Calculated properties

compound, symmetry, theory, result, experiment
tetragonal Bi2VAsO8, I-4, PET-OMat-S (machine-learned potential), shear modulus (VRH average) 42.49 GPa; Young's modulus (Voigt–Reuss–Hill average) 114.8 GPa; Poisson's ratio (Voigt–Reuss–Hill average) 0.351; longitudinal acoustic velocity (polycrystalline average) 5.111 km/s; polycrystalline transverse sound velocity 2.449 km/s; θD from the mean sound velocity 347.6 K, -
monoclinic CoPt7Ni6, C2/m, MACE-MPA-0 (machine-learned potential), shear modulus (VRH average) 86.70 GPa; Young's modulus (Voigt–Reuss–Hill average) 230.4 GPa, -
wurtzite AlAs, -, GFN1-xTB (tight binding), shear modulus (VRH average) 27.42 GPa; Young's modulus (Voigt–Reuss–Hill average) 72.43 GPa; elastic stiffness c11 106.1 GPa; elastic stiffness c12 54.30 GPa; elastic stiffness c13 37.62 GPa; elastic stiffness c33 134.2 GPa, "AlAs (F-43m): shear modulus 42.4 GPa, Young's modulus 116 GPa"
Ru4GeSi3, R3, PET-MAD-S 1.6+D3(BJ) (machine-learned potential), shear modulus (VRH average) 73.50 GPa; Young's modulus (Voigt–Reuss–Hill average) 192.2 GPa; elastic stiffness c11 276.8 GPa; elastic stiffness c12 116.5 GPa; elastic stiffness c13 105.1 GPa; elastic stiffness c33 289.8 GPa, -
tetragonal Sn2SSe, P4/mmm, DFT (PBEsol), shear modulus (VRH average) 31.73 GPa; Young's modulus (Voigt–Reuss–Hill average) 80.49 GPa; elastic stiffness c11 98.17 GPa; elastic stiffness c12 62.93 GPa; elastic stiffness c13 12.76 GPa; elastic stiffness c33 148.3 GPa, -
orthorhombic Si3C2Ge, Pmm2, PET-OMat-S (machine-learned potential), shear modulus (VRH average) 89.25 GPa; Young's modulus (Voigt–Reuss–Hill average) 219.6 GPa, -
hexagonal InGaSeTe, P-6m2, MACE-MPA-0+D3(BJ) (machine-learned potential), shear modulus (VRH average) 14.46 GPa; Young's modulus (Voigt–Reuss–Hill average) 37.02 GPa; elastic stiffness c11 54.97 GPa; elastic stiffness c12 20.71 GPa; elastic stiffness c13 13.66 GPa; elastic stiffness c33 48.08 GPa, -
KCuNbN2, P-4m2, PET-OMat-S (machine-learned potential), shear modulus (VRH average) 20.16 GPa; Young's modulus (Voigt–Reuss–Hill average) 53.86 GPa; elastic stiffness c11 110.5 GPa; elastic stiffness c12 68.81 GPa; elastic stiffness c13 19.53 GPa; elastic stiffness c33 79.81 GPa, -
monoclinic Ge4S5Se3, Cm, SevenNet-0 (machine-learned potential), shear modulus (VRH average) 20.08 GPa; Young's modulus (Voigt–Reuss–Hill average) 51.04 GPa; Poisson's ratio (Voigt–Reuss–Hill average) 0.271; longitudinal acoustic velocity (polycrystalline average) 3.813 km/s; polycrystalline transverse sound velocity 2.138 km/s; θD from the mean sound velocity 254.1 K, -
cubic Pb3SnO, Pm-3m, MACE-MPA-0 (machine-learned potential), shear modulus (VRH average) 17.33 GPa; Young's modulus (Voigt–Reuss–Hill average) 47.69 GPa; elastic stiffness c11 98.35 GPa; elastic stiffness c12 47.22 GPa; elastic stiffness c44 13.29 GPa; Poisson's ratio (Voigt–Reuss–Hill average) 0.376, -
orthorhombic Ag2Se, Cmce, SevenNet-0 (machine-learned potential), shear modulus (VRH average) 7.59 GPa; Young's modulus (Voigt–Reuss–Hill average) 21.77 GPa; ΔE relative to Cmcm 36.13 meV atom⁻¹; Poisson's ratio (Voigt–Reuss–Hill average) 0.434; longitudinal acoustic velocity (polycrystalline average) 2.928 km/s; polycrystalline transverse sound velocity 0.999 km/s, -
orthorhombic LiLaCdP2, Pmmm, PET-OMat-S (machine-learned potential), shear modulus (VRH average) 32.28 GPa; Young's modulus (Voigt–Reuss–Hill average) 81.59 GPa; Poisson's ratio (Voigt–Reuss–Hill average) 0.264; longitudinal acoustic velocity (polycrystalline average) 4.376 km/s; polycrystalline transverse sound velocity 2.478 km/s; θD from the mean sound velocity 301.1 K, -
monoclinic W3Ta, P2/m, EAM (force field), shear modulus (VRH average) 130.5 GPa; Young's modulus (Voigt–Reuss–Hill average) 338.5 GPa; Poisson's ratio (Voigt–Reuss–Hill average) 0.297; longitudinal acoustic velocity (polycrystalline average) 4.920 km/s; polycrystalline transverse sound velocity 2.644 km/s; θD from the mean sound velocity 346.7 K, -
tetragonal InAlSb2, P-4m2, DFT (PBEsol), shear modulus (VRH average) 24.53 GPa; Young's modulus (Voigt–Reuss–Hill average) 62.95 GPa; elastic stiffness c11 86.37 GPa; elastic stiffness c12 22.38 GPa; elastic stiffness c13 37.12 GPa, -
Cd3SeTe2, Imm2, PET-OMat-S (machine-learned potential), shear modulus (VRH average) 14.00 GPa; Young's modulus (Voigt–Reuss–Hill average) 37.31 GPa; Poisson's ratio (Voigt–Reuss–Hill average) 0.332; longitudinal acoustic velocity (polycrystalline average) 3.199 km/s; polycrystalline transverse sound velocity 1.603 km/s; θD from the mean sound velocity 165.1 K, -
monoclinic Pd2CoNiSn2Si2, Pm, MACE-MPA-0 (machine-learned potential), shear modulus (VRH average) 28.74 GPa; Young's modulus (Voigt–Reuss–Hill average) 78.91 GPa, -